DFT results

Sr₃CrN₃ [P6₃/m], (10-11) surface plane, Sr-terminated, with Sr and N beneath
functional: DFT (r2SCAN)
work function φ: 2.52 eV

Y3C4 [P4/mnc], (100) surface, ending in Y (out of Y3C3) over Y2C (out of Y3C3), YC2 (out of Y3C3), 2 C, Y2C3 (out of Y3C3) and Y3C4
functional: DFT (r2SCAN)
work function φ: 2.95 eV

YScNi₂Al [Imm2], (011) surface plane, Sc-terminated, with Ni beneath
functional: DFT (r2SCAN)
work function φ: 3.40 eV

L21 Co₂HfAl, (111) surface plane, Hf-terminated, with Co beneath
functional: DFT (r2SCAN)
work function φ: 2.90 eV